reaction Cu(CF2C(O)CHC(CF3)O)(hfac)* → Cu(CF2C(O)CHC(CF3)O)* + hfac* on Al/Cu-terminated η2-CuAl(001) (axes b < c < a), hfac: hexafluoroacetylacetonate by r2SCAN+rVV10//rev-vdW-DF2 (remark: this method puts whole depositions too far uphill) → reaction energy E_rxn, non-interacting separate adsorbates -0.53 eV
β-Si3N4(0001) with NH2 and NH coverages of 6.0 and 6.0 nm⁻², etch step (*N)2Si(OH)2 + HF(g) → (*N)SiF(OH)2 + *NH (HF breaking the Si-N back bond; once the site has reacted with 1 H2O; the site also has a dative bond to *NH2), cell area 1.50 nm² by rev-vdW-DF2//r2SCAN+rVV10 (remark: not checked against measurements; includes the relief of any strain from the step before; other bonds change too) → energy of reaction (infinitely separated reactants to product) -1.73 eV
reaction Ti(N(CH3)2)2Cl2* + H* → Ti(N(CH3)2)2Cl* + HCl* on Si-terminated C49-TiSi2(021) (axes a < c < b) by optB88-vdW//rev-vdW-DF2 (remark: this method puts whole depositions too far uphill) → reaction energy E_rxn, non-interacting separate adsorbates 1.26 eV
a-Si:H with 10 at.% H (H12Si108 model), reaction Si-Si + H2S → Si-SH + H-Si of one molecule with one Si-Si bond, at one 2.45 Å bond picked for a low product, with the attacked Si bonded to 1 H and 3 Si, and the leaving Si to 4 Si at angles of 109°, 119° and 122° to the bond by r2SCAN+rVV10 (remark: this method missed its lab check on reaction energies; a learned potential made the glass; some cells of the glass have a lower form; includes a settling of the glass itself) → energy of the product minus that of the free molecule plus the empty glass -1.95 eV
elementary step Al(CH3)Cl* + * → Al(CH3)* + Cl* on NiAl(100) with Al termination by RPBE//rev-vdW-DF2 (remark: this method puts whole depositions too far uphill) → reaction energy E_rxn, non-interacting separate adsorbates -0.64 eV
CHCHCCHCHCHCO(a) → CHCHCCHCHCHC(a) + O(a) on the Rh(100) facet by RPBE//rev-vdW-DF2 (remark: not checked against measurements) → reaction energy E_rxn, non-interacting separate adsorbates 0.37 eV
Al(CH3)3I(ads) → Al(CH3)2I(ads) + CH3(ads) on Mo(111) by RPBE//rev-vdW-DF2 (remark: this method puts whole depositions too far uphill) → reaction energy E_rxn, non-interacting separate adsorbates -1.48 eV
elementary step HCHO* → CH2* + O* on CH2CHCH2-covered Ru(0001) with 2.9 preadsorbed CH2CHCH2 per nm², supercell area of 1.02 nm² by optB88-vdW//rev-vdW-DF2 (remark: not checked against measurements) → reaction energy E_rxn, non-interacting separate adsorbates -1.03 eV
the reaction O3* → O2* + O* on Ir(211) precovered with 9.1 O per nm², 1.09 nm² cell by r2SCAN+rVV10//rev-vdW-DF2 (remark: not checked against measurements; the layer rearranges into a higher form than its reference, and a lower one may exist; an adsorbed state may be short-lived; it may split as it lands; the layer has a lower arrangement that the search missed; the search may have missed a lower arrangement of the layer) → reaction energy E_rxn, non-interacting separate adsorbates -2.68 eV
amorphous TiO2, reaction Ti-O + CH3OH → Ti-OCH3 + H-O of one molecule with one Ti-O bond, at one 1.84 Å bond picked for a low transition state, with the attacked Ti bonded to 6 O, and the leaving O to 2 Ti at an angle of 101° to the bond by r2SCAN on r2SCAN+rVV10 geometries (remark: the same calculation in r2SCAN+rVV10 missed its lab check on reaction energies; a learned potential made the glass; other bonds change too; the search is unsure in glasses with a metal; includes a lasting rearrangement of the glass) → energy of the product minus that of the free molecule plus the empty glass 0.53 eV
the reaction CH3CH(CH3)CH3* → CH3CH(CH2)CH3* + H* on Al/Ru-terminated RuAl(110) by rev-vdW-DF2 (remark: not checked against measurements) → reaction energy E_rxn, non-interacting separate adsorbates -0.17 eV
α-cristobalite SiO2(101) with 4.9 single silanols per nm², reaction Al-O-H* + Sn(NMe2)4 → Al-O-Sn(NMe2)3* + HNMe2 (next cycle's ligand exchange; following O-H* + AlMe3 → O-AlMe2* + CH4 and then O-AlMe2* + H2O → O-AlMe(OH)* + CH4 and then O-AlMe(OH)* + H2O → O-Al(OH)2* + CH4; the grafted Al is bonded to one O and one OH of the surface), 1.63 nm² cell by rev-vdW-DF2//r2SCAN+rVV10 (remark: not checked against measurements; the starting surface has a lower form) → ΔE from infinitely separated reactants to infinitely separated products -1.17 eV, reaction energy ΔE at the best site sampled, with reactants and products at infinite separation -1.38 eV, reaction energy from isolated reactants to adsorbed products (before desorption) -1.93 eV, energy change on desorption of the product molecule (adsorbed → gas) 0.76 eV
the reaction Ni(CH2CHCH2)(Cp)* → Ni(Cp)* + CH2CHCH2* on Ni/Si-terminated NiSi(010) (axes b < a < c) by RPBE//rev-vdW-DF2 (remark: this method puts whole depositions too far uphill) → reaction energy E_rxn, non-interacting separate adsorbates -1.71 eV
CuCl(110) slab, ligand transfer Cl* + Si(CH3)3(NMe2) → NMe2* + SiCl(CH3)3, which hands NMe2 to a top Cu atom (originally bonded to 3 Cl), 1.60 nm² supercell by HSE06-D3(BJ)//r2SCAN+rVV10 (remark: not checked against measurements; other bonds change too; the product has a lower form; the whole slab distorted, so it may not be the real surface) → ΔEr from isolated reactants to desorbed products 2.50 eV, energy of the desorbed gaseous product relative to its adsorbed state 1.18 eV
reaction Ni(acac)* → Ni* + acac* on Al-terminated Ni2Al3(10-11), acac: acetylacetonate by r2SCAN+rVV10//rev-vdW-DF2 (remark: this method puts whole depositions too far uphill) → reaction energy E_rxn, non-interacting separate adsorbates 0.08 eV
reaction Sc(Me-amd)3* → Sc(Me-amd)2* + Me-amd* on Sc/Si-terminated ScSi(010) (axes c < a < b), Me-amd: N,N'-dimethylacetamidinate by RPBE//rev-vdW-DF2 (remark: this method puts whole depositions too far uphill) → reaction energy E_rxn, non-interacting separate adsorbates -1.05 eV
CH2C(O)CHC(O)O(a) → CH2C(O)CHCO(a) + O(a) on the Pt(111) facet by RPBE//rev-vdW-DF2 (remark: not checked against measurements) → reaction energy E_rxn, non-interacting separate adsorbates 0.38 eV
chlorine-passivated Si0.5Ge0.5(100)-2×1 surface with a single Cl bonded to every dimer atom, etch step (*Si)2SiCl2 → the surface without it + SiCl2(g) (SiCl2 leaving; once the site has reacted with 1 HCl), at the Si that starts bonded to Cl at 2.06, Cl at 2.07, Si at 2.36 and Si at 2.38 Å, whose 2.36 Å bond breaks, whose 2.38 Å bond breaks, 1.22 nm² cell by HSE06-D3(BJ)//r2SCAN+rVV10 (remark: not checked against measurements; includes the strain of a crowded layer; one random arrangement of the alloy; other bonds change too) → reaction energy to the adsorbed final state, before desorption 2.31 eV
H-terminated Si(100)-(2×1) (one H per dimer atom), etch step (*Si)2(*SiH)SiH + H(g) → (*Si)(*SiH)SiH2 + *Si• (H• breaking the Si-Si back bond; biaxially strained by -2%), cell area 1.14 nm² by RPBE//r2SCAN+rVV10 (remark: not checked against measurements) → energy of reaction (infinitely separated reactants to product) -0.86 eV
the reaction Al(Cp)* → Al* + (Cp)* on Al/Cu-terminated θ-CuAl2(101) by optB88-vdW//rev-vdW-DF2 (remark: this method puts whole depositions too far uphill) → reaction energy E_rxn, non-interacting separate adsorbates 0.15 eV
CNH* ⟶ CN* + H* on a 15.3 nm⁻² Si-precovered, Si-terminated IrSi(011) surface (b < a < c), supercell area of 1.57 nm² by optB88-vdW//rev-vdW-DF2 (remark: not checked against measurements; the surface itself rearranges; an adsorbed state may be short-lived; the layer is metastable) → reaction energy E_rxn, non-interacting separate adsorbates -0.52 eV
cleavage of CH2OH* into CHOH* + H* on a D0₂₃ ZrAl3(110) slab terminated by Al by RPBE//rev-vdW-DF2 (remark: not checked against measurements) → reaction energy E_rxn, non-interacting separate adsorbates 0.76 eV
F transfer from adsorbed MoF6 to the Mo/Si-terminated tetragonal MoSi2(110) surface to give MoF5* and F* by RPBE//rev-vdW-DF2 (remark: this method puts whole depositions too far uphill) → reaction energy E_rxn, non-interacting separate adsorbates -1.33 eV
elementary step MoBr3* + * → MoBr2* + Br* on Mo5Si3(110) with Si termination by rev-vdW-DF2 (remark: this method puts whole depositions too far uphill) → reaction energy E_rxn, non-interacting separate adsorbates -0.35 eV
silicon-rich hydrogenated amorphous silicon nitride (SiN:H) with 13% H (modelled as Si52N56H16), reaction Si-Si + NH3 → Si-NH2 + H-Si of one molecule with one Si-Si bond, at one 2.43 Å bond picked for a low transition state, with the attacked Si bonded to 3 N and 1 Si, and the leaving Si to 1 H, 2 N and 1 Si at angles of 106°, 110° and 117° to the bond by rev-vdW-DF2 on r2SCAN+rVV10 geometries (remark: the same calculation in r2SCAN+rVV10 missed its lab check on reaction energies; the glass is a bond-switching model; other bonds change too) → energy of the product minus that of the free molecule plus the empty glass -0.15 eV
SiBCN glass (H atomic fraction 8%, model stoichiometry Si28B24N54C8H10), reaction Si-N + CH3OH → Si-OCH3 + H-N of one molecule with one Si-N bond, bond selected as typical, Si–N distance 1.79 Å, first shell of 4 N for the attacked Si and 3 Si for the leaving N, Si–N–Si angles involving the bond 114°, 132° by rev-vdW-DF2 on r2SCAN+rVV10 geometries (remark: the same calculation in r2SCAN+rVV10 missed its lab check on reaction energies; the glass is a bond-switching model; other bonds change too; this glass's gap and easiest reactions may be those of defects; the attacked bond doesn't fully break) → energy of the product minus that of the free molecule plus the empty glass 1.73 eV